Calculated properties

Crystal, Symmetry, Functional, Remark, net magnetic moment per unit area of a freestanding monolayer [μB per nm²]
trigonal TmCoCl, "P-3m1, #164", r2SCAN+rVV10, 4f moments left out, 17.5